short-circuited W(110)/HfO₂(001)/W(110) capacitor with a polar Pca2_1 film, 8 cation planes thick, bcc W strained to fit the film, abrupt single-domain model, polarization counted from cubic fluorite, with 1/2 N added for each outermost cation at its top interface by r2SCAN+rVV10 (remark: not checked against measurements; such voltages were far off in lab checks, mostly with the wrong sign) → built-in voltage (top electron barrier minus bottom, at zero displacement field) -0.10 V